DFT results

| Formula | Symmetry | Theory | Result |
|---|---|---|---|
| MnIrTe<sub>4</sub> | P2/m, No. 10 | r²SCAN+rVV10 | magnitude of C<sub>Q</sub>(Ir) 143 MHz; maximum iridium nuclear quadrupole resonance (NQR) frequency 82.2 MHz |
| Zr2Rh5Ir | Pbam | DFT (r2SCAN) | magnitude of C<sub>Q</sub>(Ir) 175 MHz; maximum iridium nuclear quadrupole resonance (NQR) frequency 87.6 MHz |
| Ba<sub>2</sub>Ca<sub>3</sub>Ga<sub>2</sub> | C2/m, No. 12 | DFT (r2SCAN) | magnitude of C<sub>Q</sub>(Ga) 25.9 MHz; maximum gallium nuclear quadrupole resonance (NQR) frequency 14.8 MHz |
| Sr<sub>3</sub>OsN<sub>3</sub> | P6<sub>3</sub>/m, No. 176 | DFT (r2SCAN) | magnitude of C<sub>Q</sub>(Os) 647 MHz; maximum osmium nuclear quadrupole resonance (NQR) frequency 324 MHz; (V<sub>xx</sub> − V<sub>yy</sub>)/V<sub>zz</sub> at the N site 0.08 |
| MnAuSe<sub>2</sub> | R-3m, No. 166 | DFT (r2SCAN) | magnitude of C<sub>Q</sub>(Au) 541 MHz; maximum gold nuclear quadrupole resonance (NQR) frequency 270 MHz |
| La<sub>2</sub>IrCu<sub>3</sub>Sn<sub>4</sub> | P-4m2, No. 115 | DFT (r2SCAN) | magnitude of C<sub>Q</sub>(Ir) 216 MHz; maximum iridium nuclear quadrupole resonance (NQR) frequency 108 MHz |
| La<sub>2</sub>RuAu | Amm2, No. 38 | DFT (r2SCAN) | magnitude of C<sub>Q</sub>(Au) 273 MHz; maximum gold nuclear quadrupole resonance (NQR) frequency 142 MHz |
| Ta2CuAu | Pmm2 | DFT (r2SCAN) | magnitude of C<sub>Q</sub>(Au) 124 MHz; maximum gold nuclear quadrupole resonance (NQR) frequency 62.9 MHz |